DFT results

Q: What does TPSS give for CuPtS2 [P-3m1]?
A: The DOS within ~0.2 eV of EF is 0.498 states/eV per atom and the average band velocity magnitude at EF is 5.197 10⁵ m/s.

Q: What does DFT (PBEsol) give for PdNi3GeSi3 [Pm]?
A: The a-axis lattice constant is 5.259 Å, the b is 3.410 Å, the lattice constant c is 5.731 Å, the crystallographic density Dx is 7.101 g/cm3, the average nearest-neighbor distance ⟨dNN⟩ is 2.316 Å and the conventional-cell β is 90.34 degrees.

In the lab, TaAl (phase not stated) shows a formation enthalpy of -19.2 kcal/mol, or -0.416 eV/atom (298 K).
Q: What does DFT-LDA give for TaAl [Pm-3m]?
A: The E_f is 0.09 eV/atom.

Task: estimate the DFT (PBEsol) result for CsRbBr2 [P4/mmm].
Answer: E_f -1.87 eV/atom